Simulation summary

Within HSE06, the H_i–Ti_Al center in w-AlN (charge -1, spin 1/2, about Cs symmetry, nucleus: Al with 4 N at 1.83 to 1.91 Å, 3.17 Å from the atom with the most spin, mean of 2 alike) (remark: the isotropic part lacks core polarization) is found to have a ²⁷Al Fermi contact coupling A_iso of 23.2 MHz and a b(²⁷Al) = (A_∥ − A_iso)/2 of 1.45 MHz.
The Y_Al–Hf_Al center in sapphire (Al2O3) (charge 0, spin 1/2, about C3 symmetry, nucleus: Al with 6 O at 1.84 to 2.01 Å, 3.53 Å from the atom with the most spin, mean of 3 alike) was studied in r2SCAN on HSE06 geometries (remark: the isotropic part lacks core polarization), where its ²⁷Al Fermi contact coupling A_iso equals 2.61 MHz and its b(²⁷Al) = (A_∥ − A_iso)/2 equals 0.48 MHz.